SevenNet-0 (machine-learned potential) gives the (101) facet of Fe$_2$B (diiron boride) (I4/mcm, No. 140) (film 4.8 angstroms in thickness) a γ$_{surf}$ of 3.12 J/m^2.
SevenNet-0+D3(BJ) (machine-learned potential) predicts that the (100) facet of PtRb$_3$O$_2$ (P4$_2$/mnm, No. 136) (film 13.0 angstroms in thickness) has a γ$_{surf}$ of 0.42 J/m^2.
PET-MAD-S 1.6 (machine-learned potential) gives the (100) facet of monoclinic tungsten diphosphide (film 11.1 angstroms in thickness) a γ$_{surf}$ of 1.58 J/m^2.
LDA predicts that the (101) facet of NiS (nickel(II) sulfide) (P4$_2$/mmc, No. 131) (film 11.4 angstroms in thickness) (remark: doubtful: it includes the strain energy of another functional's geometry) has a γ$_{surf}$ of 0.83 J/m^2.
SevenNet-0 (machine-learned potential) gives the (001) facet of monoclinic nickel tungstate (film 7.4 angstroms in thickness) a γ$_{surf}$ of 1.08 J/m^2.
PET-OMat-S+D3(BJ) (machine-learned potential) predicts that the (100) facet of KH$_2$N (P4$_2$/ncm, No. 138) (film 5.0 angstroms in thickness) has a γ$_{surf}$ of 0.19 J/m^2.
PBEsol gives the (10$\bar{1}$0) facet of PtNa$_2$ (P6$_3$/mmc, No. 194) (film 12.7 angstroms in thickness) (remark: doubtful) a γ$_{surf}$ of 0.41 J/m^2.
PBE gives the (11-20) surface of Y3AlN4 (R-3m) (8.3 Å film) (remark: doubtful: it includes the strain energy of another functional's geometry) a γ$_{surf}$ of 1.88 J/m^2.
PBEsol gives the (101) facet of Ru$_2$BaP$_2$ (I4/mmm, No. 139) (film 11.4 angstroms in thickness) a γ$_{surf}$ of 1.61 J/m^2.
PBE+D3(BJ) predicts that the (11-20) surface of Li3As (P6/mmm) (4.5 Å film) has a γ$_{surf}$ of 0.65 J/m^2.
PET-OMat-S (machine-learned potential) gives the (010) facet of NbTaC$_2$ (C2/m, No. 12) (film 4.7 angstroms in thickness) a γ$_{surf}$ of 2.98 J/m^2.
WC gives the (110) surface of Fe2PtNi (Pmmm) (8.6 Å film) (remark: doubtful: it includes the strain energy of another functional's geometry) a γ$_{surf}$ of 2.46 J/m^2.
PBE gives the (11$\bar{2}$0) facet of InAgAu$_3$ (P3m1, No. 156) (film 9.2 angstroms in thickness) a γ$_{surf}$ of 0.62 J/m^2.
PET-OMat-S (machine-learned potential) gives the (100) surface of HfTiGe2Si2 (C2) (8.7 Å film) a γ$_{surf}$ of 1.44 J/m^2.
PBE gives the (100) facet of NiBaS$_2$ (P4/nmm, No. 129) (film 4.3 angstroms in thickness) a γ$_{surf}$ of 0.58 J/m^2.
PET-MAD-S 1.6 (machine-learned potential) predicts that the (11$\bar{2}$0) facet of Si$_3$CGe$_2$ (P3m1, No. 156) (film 7.3 angstroms in thickness) has a γ$_{surf}$ of 0.80 J/m^2.
PBE gives the (010) facet of orthorhombic iron tetraboride (film 5.3 angstroms in thickness) (remark: doubtful) a γ$_{surf}$ of 3.65 J/m^2.
PET-OMat-S (machine-learned potential) gives the (110) facet of chalcopyrite zinc germanium phosphide (I$\bar{4}$2d, No. 122) (film 5.8 angstroms in thickness) a γ$_{surf}$ of 0.76 J/m^2.
PET-MAD-S 1.6 (machine-learned potential) gives the (11-20) VGaC2 surface (P63mc) (film 6.6 angstroms in thickness) a γ$_{surf}$ of 1.92 J/m^2.
PBE predicts that the (110) surface of TiTaNbC3 (I4mm) (6.7 Å film) has a γ$_{surf}$ of 1.48 J/m^2.
PBEsol gives the (110) facet of TiLaSi$_2$ (Pmn2$_1$, No. 31) (film 10.1 angstroms in thickness) a γ$_{surf}$ of 1.17 J/m^2.
PET-OMat-S (machine-learned potential) predicts that the (11$\bar{2}$0) facet of GaInS$_3$ (R3c, No. 161) (film 6.4 angstroms in thickness) has a γ$_{surf}$ of 0.22 J/m^2.
PBEsol gives the (10$\bar{1}$0) facet of LiSbTe$_2$ (P$\bar{3}$m1, No. 164) (film 3.7 angstroms in thickness) a γ$_{surf}$ of 0.46 J/m^2.
PBEsol gives the (11-20) surface of Ca2NCl (R-3m) (10.9 Å film) a γ$_{surf}$ of 1.02 J/m^2.